With MACE-MPA-0 (machine-learned potential), we obtain for Al3N2Sb (P3m1) (remark: doubtful: it relaxed to a cell whose proportions differ from the given one's by over 8%) an enthalpy of formation of -0.75 eV atom⁻¹.
With DFT-PBE, we obtain for tetragonal Ti₂Ta₂NbRu₅ (No. 123) (remark: doubtful: it includes the strain energy of another functional's geometry) an enthalpy of formation of -0.47 eV atom⁻¹.
Calculations on tetragonal Pb₂RuTiO₆ (No. 87) with SCAN (remark: doubtful: it includes the strain energy of another functional's geometry) yield an enthalpy of formation of -1.87 eV atom⁻¹.
Calculations on hexagonal GdNiAl₉ (No. 194) with PBE+U yield an enthalpy of formation of -0.25 eV atom⁻¹.
Calculations on D022 TaNi₃ with PET-OMat-S (machine-learned potential) yield an enthalpy of formation of -0.35 eV atom⁻¹.
Calculations on orthorhombic Ge₂ZrHfO₆ (No. 38) with DFT (LDA) (remark: doubtful: it includes the strain energy of another functional's geometry) yield an enthalpy of formation of -2.66 eV atom⁻¹.
Calculations on In3GaSbAs3 (Pm) with PET-OMAD-S (machine-learned potential) yield an enthalpy of formation of -0.15 eV atom⁻¹.
Calculations on rhombohedral K₄PCl (No. 166) with DFT-PBEsol yield an enthalpy of formation of -0.76 eV atom⁻¹.
Calculations on tetragonal GeSn₄S₂Te₃ (No. 107) with DFT-PBEsol yield an enthalpy of formation of -0.27 eV atom⁻¹.
Calculations on rhombohedral Ta₃Mn₃Al₂ (No. 160) with PET-OMat-S (machine-learned potential) yield an enthalpy of formation of -0.14 eV atom⁻¹.
With DFT (LDA), we obtain for SnGe7Se5Te3 (Pm) (remark: doubtful: it includes the strain energy of another functional's geometry) an enthalpy of formation of -0.14 eV atom⁻¹.
Calculations on B4N3P (P3m1) with DFT-PBEsol yield an enthalpy of formation of -0.70 eV atom⁻¹.